{"formula": "Ga2NP", "sg": "Cm", "case": "Cd_{Ga} defect (site 1 of 6), 1 of 12 replaced", "xc": "r²SCAN+SOC", "remark": "doubtful: it includes the strain energy of another functional's geometry", "energy of substitution [eV]": 1.45}
{"formula": "Cu2Sb-type manganese aluminum germanide", "case": "Ni_{Al} defect, 1 of 8 replaced", "xc": "DFT-r2SCAN", "energy of substitution [eV]": 0.52}
{"formula": "Al3B3P4As2", "sg": "Cm", "case": "In_{B} defect (next to 1 As and 3 P), 1 of 6 replaced", "xc": "DFT (LDA)", "remark": "doubtful: it includes the strain energy of another functional's geometry", "energy of substitution [eV]": -0.38}
{"formula": "Hf3TiS8", "sg": "P2", "case": "Bi_{Hf} defect (site 2 of 3), 1 of 6 replaced", "xc": "rSCAN", "remark": "doubtful: it includes the strain energy of another functional's geometry", "energy of substitution [eV]": 5.18}
{"formula": "TaS2", "sg": "R-3m", "case": "Sn substituting for Ta, 1 in 8", "xc": "DFT-HSE06", "remark": "doubtful: it includes the strain energy of another functional's geometry", "energy of substitution [eV]": 3.42}
{"formula": "orthorhombic lanthanum tantalate", "case": "Te_{Ta} defect, 1 of 4 replaced", "xc": "SevenNet-l3i5 (machine-learned potential)", "energy of substitution [eV]": 7.33}
{"formula": "Sr2CuO3", "sg": "Immm", "case": "Bi substituting for Sr, 1 in 10", "xc": "PET-OMat-S (machine-learned potential)", "energy of substitution [eV]": 3.83}
{"formula": "GaAl2AsSb2", "sg": "P3m1", "case": "Zn_{Al} defect (site 1 of 4), 1 of 16 replaced", "xc": "r²SCAN+rVV10", "energy of substitution [eV]": 0.80}
{"formula": "Ca2Pd3Si", "sg": "R-3m", "case": "Ga_{Si} defect, 1 of 4 replaced", "xc": "DFT-HSE06", "energy of substitution [eV]": -0.01}
{"formula": "TiAg2Cu3Al4", "sg": "Cm", "case": "Li substituting for Ag (13-fold site), 1 in 6", "xc": "TM", "remark": "doubtful: it includes the strain energy of another functional's geometry", "energy of substitution [eV]": -0.24}
{"formula": "AgInSn2", "sg": "P4/mmm", "case": "Cd_{Ag} defect, 1 of 9 replaced", "xc": "DFT-r2SCAN", "energy of substitution [eV]": 0.01}
{"formula": "CaScCuS3", "sg": "Cmcm", "case": "Pb_{Sc} defect, 1 of 6 replaced", "xc": "PET-MAD-S 1.6 (machine-learned potential)", "energy of substitution [eV]": 4.94}
{"formula": "Y4Se3S", "sg": "Pm-3m", "case": "Ti_{Y} defect (next to 6 Se), 1 of 16 replaced", "xc": "DFT-r2SCAN", "remark": "doubtful", "energy of substitution [eV]": 2.10}
{"formula": "3R-copper aluminum oxide", "case": "Cr_{Al} defect, 1 of 16 replaced", "xc": "DFT-r2SCAN", "energy of substitution [eV]": 2.17}
{"formula": "Sr2TiPbO6", "sg": "P21/c", "case": "F_{O} defect (site 2 of 3), 1 of 24 replaced", "xc": "DFT-HSE06", "remark": "doubtful: it includes the strain energy of another functional's geometry", "energy of substitution [eV]": -0.97}
{"formula": "BeZnS2", "sg": "P-4m2", "case": "Te_{S} defect, 1 of 16 replaced", "xc": "DFT-r2SCAN", "energy of substitution [eV]": 1.78}